DFT results

With r2SCAN+rVV10, we obtain for tetragonal NbSeTa [P4/nmm] a crystallographic density Dx of 10.38 g cm⁻³, an energy relative to competing phases of -11 meV per atom, a cohesive energy per atom of 6.56 eV/atom and a density of states at the Fermi level of 0.57 per eV per atom.
Calculations on orthorhombic FGaO [Pmn2₁] with DFT-HSE06 yield a theoretical band gap Eg of 4.2 eV.
Calculations on orthorhombic CGa₂Ta₄ [Pbam] with DFT-r2SCAN yield a r2SCAN plasma frequency of 3.54 eV, a r2SCAN resistivity of a square wire of width 8 nm at 300 K of 27.1 μΩ cm, a phonon contribution to the resistivity at 77 K (Ziman formula, r2SCAN meta-GGA) of 7.72 μΩ cm, a Drude relaxation time at 300 K (r2SCAN) of 8.6 fs, a temperature coefficient of resistivity (TCR) due to electron-phonon scattering at 300 K, calculated with r2SCAN of 0.364 % per K and a resistivity anisotropy ρ_max/ρ_min of 5.43.
Calculations on trigonal As₃O₈Tl [P3̄] with DFT-HSE06 yield a volume per atom of 15 A^3/atom.
With r2SCAN with the coupling to phonons, we obtain for monoclinic BaInZn [C2/m] a r2SCAN electronic specific heat coefficient γ, including any spin-orbit correction of 12.38 mJ/(mol K²).
With Boltzmann equation in PET-MAD, on a structure that the potential relaxed and DFT didn't, we obtain for tetragonal GeO₂ [P4₂/mnm] (temperature: 300, grain: 20) an average lattice thermal conductivity at 300 K for a grain size of 20 nm (BTE, machine-learning potential) of 14.17 W m⁻¹ K⁻¹.
With DFT-r2SCAN, we obtain for an orthorhombic AlCuNi(001) slab [Cmcm] (no spin) a specific surface energy of 2.0 J/m².
Calculations on Ti2AlN [P63/mmc] with DFT-r2SCAN yield a volume per atom of 13 A^3/atom.
With DFT-HSE06, we obtain for triclinic AgTe₅ [P1̄] a theoretical band gap Eg of 0.0 eV.
With r2SCAN+rVV10, we obtain for tetragonal GeSe₂ [P4₂/nmc] a shear modulus μ of 16 GPa and a Young's modulus (Y) of 40 GPa. Experimentally, GeSe2 (amorphous) has a shear modulus of 11 GPa and a Young's modulus of 27.5 GPa.
With DFT-HSE06, we obtain for orthorhombic CaO₃Sn a theoretical band gap Eg of 4.2 eV. As measured, CaO3Sn (Pnma) has a band gap of 4.4 eV (orthorhombic perovskite).
Calculations on monoclinic HfN₅Y₅ [C2/m] with DFT-r2SCAN yield a theoretical band gap Eg of 0.0 eV.
Calculations on a tetragonal InNi₂Sc₂(111) slab [P4/mbm] (no spin) with r2SCAN+rVV10 yield a specific surface energy of 1.7 J/m².
Calculations on rhombohedral CuGePSe [R3m] with r2SCAN with the coupling to phonons yield a r2SCAN electronic specific heat coefficient γ, including any spin-orbit correction of 1.33 mJ/(mol K²).
With r2SCAN+rVV10, we obtain for orthorhombic CdCsTe₃Tm [Cmcm] a B0 of 23 GPa.
With DFT-r2SCAN, we obtain for orthorhombic Ni₄Si₄Tb₃ [Immm] a spread of the SC gap Δ(k) over the FS (r2SCAN, incl. any SOC correction) of 57 %, a defect-free London length λL calculated with r2SCAN, including the spin-orbit correction if any of 62 nm, a clean-limit coherence length (r2SCAN, with any SOC correction) of 179 nm, an electron–phonon coupling constant times mean square phonon energy (r2SCAN, including any spin–orbit correction) of 248 meV² and a logarithmic average phonon frequency ω_log in r2SCAN, including any spin-orbit correction of 14.9 meV.